Crystal; Space group; System; Functional; Remark; Result
CsCl-type CoSi; Pm-3m; -1.5% biaxial strain in the (001) plane; WC; doubtful; E(ε) − E(0) -3.563 meV per atom
V5Pd; C2/m; -1.5% biaxial strain in the (001) plane; MEAM (force field); doubtful: it relaxed to a cell whose proportions differ from the given one's by over 8%; "E(ε) − E(0) 4.705 meV per atom; mean biaxial stress (tension positive) -3.633 GPa"
A15 Cr3Rh; Pm-3n, cubic; under +4.5% shear between [110] and [001]; SevenNet-0 (machine-learned potential); -; "E(ε) − E(0) 1.106 meV per atom; stress in shear 0.646 GPa"
orthorhombic GeHgSe; Pmn2_1, orthorhombic; (001) biaxial strain, ε∥ = +3.6%, ε⊥ = 0; r2SCAN meta-GGA; doubtful: it relaxed to a cell whose proportions differ from the given one's by over 8%; "E(ε) − E(0) 7.814 meV per atom; mean biaxial stress (tension positive) 1.256 GPa"
Na2H16SO12; P-1; +1.5% biaxial strain in the (001) plane; r2SCAN+D3(BJ); -; "E(ε) − E(0) 0.564 meV per atom; mean biaxial stress (tension positive) 0.702 GPa"
Cs3RhF6; C2/m; +2% uniaxial strain along [010], other dimensions held; SevenNet-0 (machine-learned potential); -; "E(ε) − E(0) 1.016 meV per atom; uniaxial tensile stress (negative in compression) 0.718 GPa"
orthorhombic TiPdGe (titanium palladium germanide); Pnma, orthorhombic; +1% strain along [001], no Poisson relaxation; DFT (PBEsol); -; "E(ε) − E(0) 1.343 meV per atom; uniaxial tensile stress (negative in compression) 2.955 GPa"
tetragonal V-Cu-Al compound VCuAl; P4/nmm, tetragonal; (100) biaxial strain, ε = -0.5%; PET-OMAD-S (machine-learned potential); -; "E(ε) − E(0) 0.285 meV per atom; mean biaxial stress (tension positive) -0.665 GPa"
rhombohedral Hf-Cr-Mn compound Hf2CrMn3; R-3m, rhombohedral; (10-10) biaxial strain, ε = -1.2%; DFT (PBEsol); doubtful; E(ε) − E(0) 4.116 meV per atom
tetragonal Y-Pd-Al compound YPd5Al4; P4/mmm, tetragonal; +1.5% strain along [100], no Poisson relaxation; r2SCAN meta-GGA; doubtful: the k-mesh, or the interpolation on it, may be too coarse; "E(ε) − E(0) 2.072 meV per atom; uniaxial tensile stress (negative in compression) 2.832 GPa"
Co3Ni2; P4/mmm; +2.25% biaxial strain in the (110) plane, other dimensions held; MEAM (force field); -; "E(ε) − E(0) 14.82 meV per atom; mean biaxial stress (tension positive) 9.079 GPa"
rhombohedral Ag-In-Sn compound Ag8In3Sn; R3m, rhombohedral; under uniaxial strain of +2% in the [0001] direction; PET-OMat-S (machine-learned potential); -; "E(ε) − E(0) 1.913 meV per atom; uniaxial tensile stress (negative in compression) 1.443 GPa"
antiperovskite Ca3SnO; Pm-3m; -1.5% biaxial strain in the (110) plane; SevenNet-l3i5 (machine-learned potential); -; "E(ε) − E(0) 3.739 meV per atom; mean biaxial stress (tension positive) -1.790 GPa"
trigonal GeSi2; P-3m1, trigonal; (0001) biaxial strain, ε = -1.2%; DFT (PBEsol); -; "E(ε) − E(0) 4.146 meV per atom; mean biaxial stress (tension positive) -2.632 GPa"
rhombohedral Sc-Ir-Ni-Zn compound Sc4IrNi2Zn; R-3m, rhombohedral; under uniaxial strain of -1% in the [1-100] direction; MACE-MPA-0 (machine-learned potential); -; "E(ε) − E(0) 0.668 meV per atom; uniaxial tensile stress (negative in compression) -1.276 GPa"
tetragonal Ag-Cu-Zn compound AgCu3Zn4; P4/mmm, tetragonal; under uniaxial strain of -0.75% in the [001] direction; DFT (PBEsol); doubtful: the k-mesh, or the interpolation on it, may be too coarse; "E(ε) − E(0) 0.092 meV per atom; uniaxial tensile stress (negative in compression) -0.410 GPa"
B1 AlN; -; under uniaxial strain of -1.5% in the [001] direction; MEAM (force field); -; "E(ε) − E(0) 2.533 meV per atom; uniaxial tensile stress (negative in compression) -6.527 GPa"
YbPt5; Cm; +1% biaxial strain in the (001) plane; SevenNet-l3i5 (machine-learned potential); -; "E(ε) − E(0) 2.354 meV per atom; mean biaxial stress (tension positive) 2.144 GPa"
kesterite-type Cu2GeS4Zn; -; under uniaxial strain of -2% in the [110] direction; PET-OMat-S (machine-learned potential); -; "E(ε) − E(0) 2.312 meV per atom; uniaxial tensile stress (negative in compression) -1.943 GPa"
orthorhombic Fe-Co-Ni compound FeCoNi6; Cmcm, orthorhombic; (010) biaxial strain, ε = +0.5%; MEAM (force field); -; "E(ε) − E(0) 0.398 meV per atom; mean biaxial stress (tension positive) 1.140 GPa"
tetragonal Mn2FeCoC4 (manganese iron cobalt carbide); I-4, tetragonal; under uniaxial strain of -1.2% in the [001] direction; MACE-MPA-0 (machine-learned potential); -; "E(ε) − E(0) 0.325 meV per atom; uniaxial tensile stress (negative in compression) -0.910 GPa"
rhombohedral HgSSeZn; R3m, rhombohedral; (0001) biaxial strain, ε∥ = +3%, ε⊥ = 0; Stillinger-Weber (force field); -; "E(ε) − E(0) 20.36 meV per atom; mean biaxial stress (tension positive) 4.409 GPa"
trigonal Cd3S3TeZn; P3m1, trigonal; +2% strain along [11-20], no Poisson relaxation; SevenNet-0+D3(BJ) (machine-learned potential); -; "E(ε) − E(0) 1.845 meV per atom; uniaxial tensile stress (negative in compression) 1.187 GPa"
cubic PdSe2 (palladium selenide); Pa-3, cubic; under +3.6% shear between [110] and [001]; DFT (PBEsol); -; "E(ε) − E(0) 1.291 meV per atom; stress in shear 0.748 GPa"
Sr2CaBr6; C2/m; -0.75% uniaxial strain along [001]; rev-vdW-DF2; -; "E(ε) − E(0) 0.196 meV per atom; uniaxial tensile stress (negative in compression) -0.241 GPa"
orthorhombic Ag2S2SnTe; Cmc2_1, orthorhombic; under uniaxial strain of +1.5% in the [100] direction; AM05; -; "E(ε) − E(0) 0.741 meV per atom; uniaxial tensile stress (negative in compression) 0.587 GPa"
orthorhombic Pt-Ni compound Pt7Ni5; Pmm2, orthorhombic; (010) biaxial strain, ε = -1%; PET-OMat-S (machine-learned potential); -; "E(ε) − E(0) 2.700 meV per atom; mean biaxial stress (tension positive) -3.096 GPa"
Ba3CaAg4Se2Te2F4; I4mm; +2.4% biaxial strain in the (001) plane; r2SCAN meta-GGA; -; "E(ε) − E(0) 4.193 meV per atom; mean biaxial stress (tension positive) 1.228 GPa"
monoclinic AsIn2P; Pm, monoclinic; (001) biaxial strain, ε = +2.4%; GFN1-xTB (tight binding); -; "E(ε) − E(0) 9.215 meV per atom; mean biaxial stress (tension positive) 2.269 GPa"
Ag12In3Bi; Im-3m; -1.2% uniaxial strain along [001]; DFT (PBEsol); -; "E(ε) − E(0) 0.308 meV per atom; uniaxial tensile stress (negative in compression) -0.278 GPa"
In3As2Sb; Immm; +3% biaxial strain in the (001) plane, other dimensions held; PET-OMAD-S (machine-learned potential); -; "E(ε) − E(0) 16.08 meV per atom; mean biaxial stress (tension positive) 3.296 GPa"
γ-O2Te; -; under uniaxial strain of -2% in the [001] direction; PET-MAD-S 1.6 (machine-learned potential); -; "E(ε) − E(0) 0.945 meV per atom; uniaxial tensile stress (negative in compression) -0.995 GPa"